Computed values

compound & theory & remark & result \\
\hline
Ti₂AlN (0001) grown on CoSn₂ (101) & r²SCAN+rVV10 & - & interface separation energy 3.61 J/m²; shortest distance across the interface 2.57 Å; ΔΦ (Ti₂AlN relative to CoSn₂) 0.46 eV \\
W₂C (010) grown on BeO (101̄0) & r²SCAN+rVV10 & this method failed a lab check: work of separation & interface separation energy 1.52 J/m² \\
SrS₂ (001) grown on Rb₂PtC₂ (101̄0) & r²SCAN+rVV10 & - & interface separation energy 0.16 J/m²; shortest distance across the interface 3.23 Å; interfacial dipole shift 2.03 eV \\
BaNbO₃ (100) grown on CsN₃ (110) & r²SCAN+rVV10 & this method failed a lab check: work of separation & interface separation energy 0.51 J/m² \\
FeRh (110) grown on Nb₂GaC (0001) & r²SCAN+rVV10 & - & interface separation energy 4.94 J/m²; shortest distance across the interface 2.58 Å; ΔΦ (FeRh relative to Nb₂GaC) 0.12 eV \\
ScAlN₂ (110) [wurtzite (10-10)] grown on La₂SiO₅ (100) & r²SCAN+rVV10 & - & interface separation energy 1.43 J/m²; shortest distance across the interface 1.87 Å; interfacial dipole shift 0.70 eV \\
Ge (110) grown on Sb₂Se₃ (100) & r²SCAN+rVV10 & - & interface separation energy 0.77 J/m²; shortest distance across the interface 2.40 Å; interfacial dipole shift 0.42 eV \\
LuNbO₄ (010) grown on Rb₂SnCl₆ (100) & r²SCAN+rVV10 & - & interface separation energy 0.26 J/m²; shortest distance across the interface 2.90 Å; interfacial dipole shift 1.22 eV \\
rhombohedral GeTe (112̄0) grown on Na₃As (0001) & r²SCAN+rVV10 & - & interface separation energy 0.96 J/m²; shortest distance across the interface 2.36 Å; interfacial dipole shift 2.25 eV \\
Fd-3m LuIr2(111) on Pmmn Ag3Sn(100) & r²SCAN+rVV10 & - & interface separation energy 2.76 J/m²; shortest distance across the interface 2.70 Å; ΔΦ (LuIr₂ relative to Ag₃Sn) -0.56 eV \\
Fm-3m HfO2(111) on Pnnm RuAs2(010) & r²SCAN+rVV10 & - & interface separation energy 0.75 J/m²; shortest distance across the interface 2.25 Å; interfacial dipole shift 0.04 eV \\
Cr (110)/C-ended tungsten carbide-structured MoC (0001) stack & r²SCAN+rVV10 & - & work of interfacial separation per unit area 7.35 J/m²; W_ad (capped at 2γ_metal) 6.27 J/m²; wetting angle θ 0 °; interfacial distance 1.26 Å \\
Sn₂S₃ (001) grown on SnO₂ (110) & r²SCAN+rVV10 & - & interface separation energy 0.47 J/m²; shortest distance across the interface 2.18 Å; interfacial dipole shift -0.82 eV \\
Tl(0001) on V-ended VB2(0001) (aluminium diboride structure) & r²SCAN+rVV10 & - & work of interfacial separation per unit area 2.54 J/m²; W_ad (capped at 2γ_metal) 0.94 J/m²; wetting angle θ 0 °; interfacial distance 2.41 Å \\
Hg₂GeSe₄ (001) grown on Mg₃P₂ (110) & r²SCAN+rVV10 & - & interface separation energy 0.70 J/m²; shortest distance across the interface 2.31 Å; interfacial dipole shift 0.19 eV \\
SiGe (110) grown on orthorhombic BaTiO₃ (010) & r²SCAN+rVV10 & - & interface separation energy 1.71 J/m²; shortest distance across the interface 1.70 Å; interfacial dipole shift 1.53 eV \\